First-principles data

When monoclinic Rb2MoO4 is calculated with DFT (r2SCAN), the averaged Rb self-IFC is 38 N/m, the averaged Mo self-IFC is 984 N/m and the averaged O self-IFC is 240 N/m.
When rhombohedral BaAl2O(BO3)2 in R32, #155 is calculated with DFT (r2SCAN), the averaged Ba self-IFC is 100 N/m, the averaged Al self-IFC is 479 N/m, the averaged B self-IFC is 648 N/m and the averaged O self-IFC is 365 N/m.
We ran r2SCAN+U on monoclinic Na3FeO3 in P2_1/c, #14 and found that its averaged Na self-IFC is 64 N/m, its averaged Fe self-IFC is 345 N/m and its averaged O self-IFC is 165 N/m.
We ran DFT (r2SCAN) on cubic NbGe in P2_13, #198 and found that its averaged Nb self-IFC is 195 N/m and its averaged Ge self-IFC is 146 N/m.